DFT results

rutile SnO2 (space group P42/mnm), Ge on Sn's site, neutral, 1e20 defects/cm³, 300 K, relaxation-time approximation by HSE06 (partly with r2SCAN force constants) + T-matrix and Boltzmann transport (remark: the same calculation in r2SCAN missed its lab check) → frequency at which the cumulative κ_L reaches 50% of its total 2.9 THz, phonon MFP at 50% thermal conductivity accumulation 85 nm